Simulation summary

Q: What does r2SCAN give for amorphous boron aluminum zirconium oxide (B₀.₆₅Al₀.₁₈Zr₀.₁₇O₁.₅₈₅) (remark: a learned potential made the glass)?
A: The low-frequency dielectric constant is 7.16.

Q: What does r2SCAN give for amorphous Ge32As28Se22S18 (remark: a learned potential made the glass)?
A: The low-frequency dielectric constant is 15.9.

Task: estimate the r2SCAN result for amorphous Hf51La40Ti9 oxide (remark: a learned potential made the glass).
Answer: low-frequency dielectric constant 22.6

Q: What does r2SCAN give for amorphous Sn-Ga-Hf-O (cation ratio Sn:Ga:Hf = 77:14:9) (remark: a learned potential made the glass)?
A: The low-frequency dielectric constant is 15.7.

Task: estimate the r2SCAN result for amorphous Si-Ba-O (cation ratio Si:Ba = 89:11) (remark: a learned potential made the glass).
Answer: low-frequency dielectric constant 5.22

Q: What does r2SCAN give for amorphous Hf49Zr34Te17 oxide (remark: a learned potential made the glass)?
A: The low-frequency dielectric constant is 19.5.

Q: What does r2SCAN give for amorphous As34Ge27S39 (remark: a learned potential made the glass)?
A: The low-frequency dielectric constant is 12.0.

Task: estimate the r2SCAN result for amorphous hafnium barium aluminum oxide (Hf₀.₇₂Ba₀.₁₈Al₀.₁O₁.₇₇) (remark: a learned potential made the glass).
Answer: low-frequency dielectric constant 15.7

Q: What does r2SCAN give for amorphous In67Ga17Al16 oxide (remark: a learned potential made the glass)?
A: The low-frequency dielectric constant is 13.6.

Task: estimate the r2SCAN result for amorphous Al79Hf21 oxynitride with 46% N (remark: a learned potential made the glass).
Answer: low-frequency dielectric constant 12.6

Q: What does r2SCAN give for amorphous silicon aluminum magnesium oxide (Si₀.₇₃Al₀.₂₂Mg₀.₀₅O₁.₈₄) (remark: a learned potential made the glass)?
A: The low-frequency dielectric constant is 4.59.

Task: estimate the r2SCAN result for amorphous tantalum tellurium oxide (Ta₀.₅Te₀.₅O₂.₂₅) (remark: a learned potential made the glass).
Answer: low-frequency dielectric constant 21.0

Task: estimate the r2SCAN result for amorphous (Lu₀.₅La₀.₃₉Al₀.₁₁)₂O₃ (remark: a learned potential made the glass).
Answer: low-frequency dielectric constant 19.0

Q: What does r2SCAN give for amorphous tin zinc magnesium oxide (Sn₀.₄₁Zn₀.₃₆Mg₀.₂₃O₁.₄₁) (remark: a learned potential made the glass)?
A: The low-frequency dielectric constant is 14.0.

Q: What does r2SCAN give for amorphous Se-As-Ge (11 at.% As and 11 at.% Ge, balance Se) (remark: a learned potential made the glass)?
A: The low-frequency dielectric constant is 8.24.

Q: What does r2SCAN give for amorphous indium tin silicon gallium oxide (In₀.₅₉Sn₀.₂₆Si₀.₀₈Ga₀.₀₇O₁.₆₇) (remark: a learned potential made the glass)?
A: The low-frequency dielectric constant is 14.2.